1. CoF$_{4}$Ni in Cmmm, point defect Cr$_\text{Co}$, 1 out of 4: PBE (remark: doubtful) mean density of states in a window of roughly ±0.4 eV centred on E$_{F}$ 0.494 states/eV per atom, degree of spin polarisation around E$_{F}$ -17.18 %, maximum spin magnetic moment on a single atom 2.567 μB
2. AgInNi$_{2}$ in P$\bar{6}$m2: PBEsol mean density of states in a window of roughly ±0.4 eV centred on E$_{F}$ 0.734 states/eV per atom
3. 1T-PtSe2 in P-3m1, neutral Pt vacancy, 27-atom cell: rev-vdW-DF2 mean density of states in a window of roughly ±0.4 eV centred on E$_{F}$ 0.284 states/eV per atom
4. AgTi$_{3}$ in Imm2: PBE mean density of states in a window of roughly ±0.4 eV centred on E$_{F}$ 1.413 states/eV per atom, ħω_p (directional average) 2.379 eV, mean ρ$_{0}$ × λ over crystal directions 13.08 10⁻¹⁶ Ω m², ΔH$_{mix}$ from the P63/mmc end members Ti and Ag 81.44 meV atom⁻¹
5. AlGaCuO4 in Cm: PBEsol (remark: doubtful) mean density of states in a window of roughly ±0.4 eV centred on E$_{F}$ 0.353 states/eV per atom
6. Ta5NbC3N3 in Imm2: PBE mean density of states in a window of roughly ±0.4 eV centred on E$_{F}$ 0.327 states/eV per atom
7. LaIrSi3 in I4mm: LDA mean density of states in a window of roughly ±0.4 eV centred on E$_{F}$ 0.325 states/eV per atom
8. S$_{3}$SeTaW in P3m1: rev-vdW-DF2 mean density of states in a window of roughly ±0.4 eV centred on E$_{F}$ 0.345 states/eV per atom
9. Fe3NiSbAs7 in Pm: AM05 mean density of states in a window of roughly ±0.4 eV centred on E$_{F}$ 0.419 states/eV per atom, degree of spin polarisation around E$_{F}$ 9.73 %, maximum spin magnetic moment on a single atom 0.544 μB
10. Ba$_{3}$N in P$\bar{3}$1m, neutral point defect v$_\text{Ba}$, 24-atom simulation cell: r2SCAN mean density of states in a window of roughly ±0.4 eV centred on E$_{F}$ 0.729 states/eV per atom
11. InTi in Imma: r2SCAN mean density of states in a window of roughly ±0.4 eV centred on E$_{F}$ 0.737 states/eV per atom
12. ordered TiSi$_{0.75}$Ge$_{0.25}$ in Fmmm: PBE mean density of states in a window of roughly ±0.4 eV centred on E$_{F}$ 0.641 states/eV per atom
13. Bi$_{2}$Sr$_{2}$Zn in Ibam: optB88-vdW mean density of states in a window of roughly ±0.4 eV centred on E$_{F}$ 0.127 states/eV per atom
14. ThFe2 in Fd-3m, Hf substituting for Th, 25% Hf: r2SCAN mean density of states in a window of roughly ±0.4 eV centred on E$_{F}$ 1.050 states/eV per atom, degree of spin polarisation around E$_{F}$ -25.39 %, total magnetic moment per cell 15.04 μB, maximum spin magnetic moment on a single atom 2.504 μB
15. CN$_{5}$Zr$_{6}$ in C2/m: PBEsol mean density of states in a window of roughly ±0.4 eV centred on E$_{F}$ 0.292 states/eV per atom
16. GeIrNi in P4/nmm: PBEsol (remark: doubtful: the average over energy may be far from the value at the Fermi level itself, and can even change the other way) mean density of states in a window of roughly ±0.4 eV centred on E$_{F}$ 0.820 states/eV per atom